DFT (r2SCAN) predicts that Zr3NbGa2N2 (space group P3m1) has a calculated density of 7.110 g/cc, an average distance from each atom to its closest neighbor of 2.396 Å, a unit-cell edge length a of 3.226 Å, a lattice parameter c of 13.84 Å and an average of the 3 shortest interatomic distances from the Zr site of 2.254 Å.
DFT (r2SCAN) gives C3Mo2SiZr2 (space group Imm2) a calculated density of 6.902 g/cc, an average distance from each atom to its closest neighbor of 2.194 Å, a unit-cell edge length a of 4.621 Å, a unit-cell edge length b of 4.708 Å, a lattice parameter c of 9.699 Å and an average of the 6 shortest interatomic distances from the Mo site of 2.359 Å.